{"formula": "SrYZn2", "sg": "No. 123", "xc": "DFT-r2SCAN", "bare conduction-electron plasma energy E_p [eV]": 4.15, "unscreened plasma energy (minimum over polarisation directions) [eV]": 2.16, "energy of the lowest plasmon mode [eV]": 11.48, "quasi-static Q_LSPR (−ε_1/ε_2) at 633 nm": 0.16, "absorptance averaged over the solar spectrum in the opaque limit [%]": 41, "T_vis of a 10 nm film [%]": 30}
{"formula": "CoFeGa2", "sg": "No. 123", "xc": "DFT-r2SCAN", "ħω_p [eV]": 2.83, "square root of the mean-square Fermi velocity [×10⁵ m/s]": 4.05, "figure of merit ρ_0λ [×10⁻¹⁶ Ω m²]": 25.9, "lowest plasma frequency ω_p [eV]": 2.71, "highest plasma frequency ω_p in any direction [eV]": 3.05, "resistivity–mean free path product along the best axis [×10⁻¹⁶ Ω m²]": 25.1}
{"formula": "SrGdCuSe2S", "sg": "Cmcm", "xc": "r2SCAN shifted to the HSE06 gap", "index of refraction along a at a wavelength of 589 nm": 2.79, "refractive index at 589 nm for light polarized along b": 2.70, "c-axis refractive index at 589 nm": 2.75}
{"formula": "Cu11Sr", "sg": "No. 141", "xc": "DFT-r2SCAN", "ħω_p [eV]": 5.11, "square root of the mean-square Fermi velocity [×10⁵ m/s]": 6.55, "figure of merit ρ_0λ [×10⁻¹⁶ Ω m²]": 13.1, "lowest plasma frequency ω_p [eV]": 4.75, "highest plasma frequency ω_p in any direction [eV]": 5.76, "resistivity–mean free path product along the best axis [×10⁻¹⁶ Ω m²]": 10.5}
{"formula": "CaGe4Sr", "sg": "No. 71", "xc": "DFT-r2SCAN", "density of states at the Fermi level [per eV per atom]": 0.32}
{"formula": "Ga4In4Mg", "sg": "No. 139", "xc": "DFT-r2SCAN", "average QTAIM atomic volume of Mg [Å^3]": 8.3, "average QTAIM atomic volume of In [Å^3]": 25.6, "average QTAIM atomic volume of Ga [Å^3]": 21.5}
{"formula": "Cu3GeNi4", "sg": "No. 51", "xc": "DFT-r2SCAN", "ε″ (interband, 0.5 eV)": 77, "ε″ (interband, 0.75 eV)": 56, "ε″ (interband, 1 eV)": 40, "ε″ (interband, 1.25 eV)": 33, "ε″ (interband, 1.5 eV)": 27, "ε″ (interband, 2 eV)": 16}
{"formula": "Tl2PbNpCl8", "sg": "P2/m", "xc": "r2SCAN+U", "total magnetic moment per atom [Bohr magnetons per atom]": 0.25}
{"formula": "MnRhBi3", "sg": "Cmmm", "xc": "r2SCAN+rVV10", "average QTAIM atomic volume of Mn [Å^3]": 14.0, "average QTAIM atomic volume of Rh [Å^3]": 19.0, "average QTAIM atomic volume of Bi [Å^3]": 30.7}
{"formula": "Au10BaBi", "sg": "No. 47", "xc": "DFT-r2SCAN", "average interband ε₂ between 800 and 2500 nm": 41}
{"formula": "AuPd2Te3", "sg": "No. 164", "xc": "DFT-r2SCAN", "R at λ = 450 nm [%]": 70, "R at λ = 550 nm [%]": 69, "R at λ = 633 nm [%]": 68, "R at λ = 650 nm [%]": 68}
{"formula": "AuGa3Sc2", "sg": "No. 25", "xc": "DFT-r2SCAN", "remark": "metallic, and in good metals electrons carry most of the heat", "K/G": 1.72, "longitudinal sound velocity v_L [km s⁻¹]": 4.80, "speed of sound (transverse waves) [km s⁻¹]": 2.75, "Debye-averaged speed of sound [km s⁻¹]": 3.05, "Debye temperature (Θ_D) [K]": 347, "minimum lattice thermal conductivity κ_min [W/(m·K)]": 0.84}